Simulation summary

When trigonal tantalum hemicarbide (0001)/tetragonal niobium arsenide (101) is calculated with r2SCAN+rVV10, the W_sep is 4.16 J m-2, the shortest interatomic distance across the interface is 2.46 angstrom and the contact potential across the interface is 0.59 eV.

We ran r2SCAN on the In3Pt/hafnium silicate interface (remark: a learned potential made the glass; this method failed a lab check: effective work function on HfO₂) and found that its effective gate work function φm,eff is 4.222 eV.

We ran r2SCAN with HSE06 band edges on the VNi2Ga/diamond (100) contact (remark: this method failed its lab check) and found that its Schottky barrier height for electrons is 3.87 eV and its Schottky barrier height for holes is 1.43 eV.

When amorphous P0.7Sn0.3O2.35 on InP is calculated with r2SCAN (remark: a learned potential made the glass; this method failed its lab check), the density ρ of the insulating film is 2.742 g/cc and the electronic dielectric constant of the gate insulator is 2.208.

When the cubic aluminum arsenide (100)/tetragonal zinc tin arsenide (100) heterojunction, fit 3 is calculated with HSE06 (remark: not checked against measurements), the barrier height for holes going from AlAs to ZnSnAs2 is -0.71 eV and the barrier height for electrons going from ZnSnAs2 to AlAs is 0.61 eV.

We ran r2SCAN+rVV10 on cubic gallium phosphide (110)/orthorhombic calcium bromide (110) and found that its W_sep is 0.29 J m-2, its shortest interatomic distance across the interface is 2.52 angstrom and its interfacial dipole is -0.16 eV.

We ran r2SCAN on the palladium monogermanide/aluminum phosphide (001) contact and found that its specific interfacial energy is 1.03 J m-2.

When triclinic CaGe2O5 (010)/rhombohedral calcium hexafluoroplatinate (12-32) is calculated with r2SCAN+rVV10, the W_sep is 0.98 J m-2, the shortest interatomic distance across the interface is 2.19 angstrom and the interfacial dipole is 0.41 eV.

When hafnium oxide (010) [Pbca]/olivine-type beryllium aluminate (101) is calculated with r2SCAN+rVV10, the W_sep is 2.37 J m-2, the shortest interatomic distance across the interface is 1.52 angstrom and the interfacial dipole is 1.09 eV.

We ran r2SCAN on the crystalline Pt3Ti/hafnium silicate interface, interfacial oxygen 7 nm⁻² (remark: a learned potential made the glass; this method failed its lab check) and found that its effective gate work function φm,eff is 6.202 eV.

We ran r2SCAN+rVV10 on the strontium (111)–strontium hafnate (001) interface (remark: this method failed a lab check: a work of adhesion's change between two substrates) and found that its W_sep is 0.91 J m-2 and its wetting angle is 0 degrees.

When the nickel disilicide/silicon (110) contact, with As segregation is calculated with r2SCAN, the specific interfacial energy is 0.82 J m-2.

When the tetragonal Sr2ZnN2 (110)/hexagonal cadmium selenide (11-20) heterojunction is calculated with r2SCAN+rVV10 with HSE06 band edges, the barrier height for holes going from Sr2ZnN2 to CdSe is 0.21 eV and the barrier height for electrons going from CdSe to Sr2ZnN2 is 0.37 eV.

When In0.3125Al0.6875As0.125P0.875/AlAs on GaAs(001) is calculated with HSE06 + spin-orbit coupling, the barrier height for electrons going from In0.3125Al0.6875As0.125P0.875 to AlAs is 0.101 eV, the barrier height for holes going from In0.3125Al0.6875As0.125P0.875 to AlAs is -0.191 eV, the calculated band gap Eg of In0.3125Al0.6875As0.125P0.875 is 2.061 eV and the calculated band gap Eg of AlAs is 1.971 eV.

We ran HSE06 on I-42d ZnGeAs2(110) on I-42d CdSnP2(110) (remark: not checked against measurements) and found that its barrier height for holes going from ZnGeAs2 to CdSnP2 is 0.41 eV and its barrier height for electrons going from CdSnP2 to ZnGeAs2 is 0.25 eV.

When Sr0.8Si0.2O1.2/indium phosphide is calculated with dielectric-dependent PBE0 (remark: a learned potential made the glass; this method failed its lab check), the calculated gate dielectric bandgap is 5.088 eV.

We ran r2SCAN+rVV10 on cubic zirconium carbide (100)/tetragonal lanthanum oxyfluoride (001) and found that its shortest interatomic distance across the interface is 2.19 angstrom and its interfacial dipole is 0.02 eV.

We ran r2SCAN+rVV10 on rhombohedral arsenic (0001)/orthorhombic Fe3Al2Si4 (010) and found that its W_sep is 1.96 J m-2, its shortest interatomic distance across the interface is 2.30 angstrom and its contact potential across the interface is 0.38 eV.

We ran r2SCAN+rVV10 with HSE06 band edges on the nickel (001)–lithium chloride (110) interface and found that its Schottky barrier height for electrons is 3.62 eV.

When amorphous Si0.6Pr0.4O1.8 on GaN is calculated with r2SCAN with hybrid band edges (remark: a learned potential made the glass; 4f levels left out), the barrier height for holes going from GaN to Si0.6Pr0.4O1.8 is 1.194 eV.

When the strontium stannate/SrxCa1−xHfO3 (x = 0.5) heterojunction on SrSnO3(001) is calculated with a dielectric-dependent hybrid + spin-orbit coupling (remark: this method failed a lab check: barrier for electrons), the barrier height for electrons going from SrSnO3 to Sr0.5Ca0.5HfO3 is 2.388 eV.

We ran r2SCAN+rVV10 with HSE06 band edges on tetragonal copper gallium diselenide (101) covered by tetragonal Zr2Ni (101) (remark: this method failed a lab check: a barrier's change between two metals on one substrate) and found that its Schottky barrier height for electrons is 0.31 eV and its Schottky barrier height for holes is 1.05 eV.

We ran r2SCAN+rVV10 with HSE06 band edges on the cubic aluminum arsenide (110)/orthorhombic barium magnesium fluoride (010) heterojunction and found that its barrier height for holes going from AlAs to BaMgF4 is 6.12 eV and its barrier height for electrons going from BaMgF4 to AlAs is -1.36 eV.

We ran r2SCAN+rVV10 on C2/m Al2O3(100) on P42/mnm RuO2(101) (remark: this method missed its lab check) and found that its bulk static dielectric constant of the film material along the film normal is 8.03 and its optical dielectric constant of the film's bulk crystal along the film normal is 3.01.

When Si(001)/TiN(001) heterointerface with C atoms occupying Si sites (at a coverage of 0.67 × 10¹⁴ atoms cm⁻²) is calculated with r2SCAN (remark: an idealized interface; this method failed its lab check), the interfacial segregation energy (Si bulk reference) is -0.87 eV and the n-SBH shift relative to the undoped interface is -0.08 eV.

We ran r2SCAN on Os3W on amorphous Al2O3 (remark: a learned potential made the glass) and found that its metal work function after separation from the dielectric is 4.678 eV and its work of adhesion Wad for rigid separation is 2.053 J m-2.

When indium monoselenide (0001) [P63/mmc] covered by α-Pt2Si (101) is calculated with r2SCAN+rVV10 with HSE06 band edges (remark: this method failed a lab check: a barrier's change between two metals on one substrate), the Schottky barrier height for electrons is -0.23 eV and the Schottky barrier height for holes is 1.35 eV.

We ran r2SCAN+rVV10 with HSE06 band edges on the rhombohedral RbYS2 (0001)/cubic germanium (100) heterojunction and found that its barrier height for holes going from RbYS2 to Ge is -0.55 eV and its barrier height for electrons going from Ge to RbYS2 is 2.00 eV.

We ran r2SCAN+rVV10 with HSE06 band edges on P42/nmc ZrO2(100) on P2/c InTaO4(110) and found that its barrier height for holes going from ZrO2 to InTaO4 is 0.41 eV and its barrier height for electrons going from InTaO4 to ZrO2 is 0.74 eV.

We ran r2SCAN+rVV10 on tetragonal cadmium tin phosphide (110)/cubic gallium arsenide (110) and found that its W_sep is 1.67 J m-2, its shortest interatomic distance across the interface is 2.32 angstrom and its interfacial dipole is 0.00 eV.

When In0.4375Ga0.5625As0.1875Sb0.8125/In0.5625Ga0.4375As0.125Sb0.875 on InAs0.375Sb0.625(001) is calculated with HSE06 + spin-orbit coupling (remark: a layer has next to no gap), the barrier height for electrons going from In0.4375Ga0.5625As0.1875Sb0.8125 to In0.5625Ga0.4375As0.125Sb0.875 is 0.046 eV, the barrier height for holes going from In0.4375Ga0.5625As0.1875Sb0.8125 to In0.5625Ga0.4375As0.125Sb0.875 is 0.045 eV, the calculated band gap Eg of In0.4375Ga0.5625As0.1875Sb0.8125 is -0.063 eV and the calculated band gap Eg of In0.5625Ga0.4375As0.125Sb0.875 is 0.028 eV.

When Cu(001) on Nb2C(01−11) (anti-CdI2 structure) is calculated with r2SCAN+rVV10, the W_sep is 3.36 J m-2, the Wad (capped at 2γ_metal) is 3.36 J m-2, the wetting angle is 49 degrees and the metal–substrate distance is 1.99 angstrom.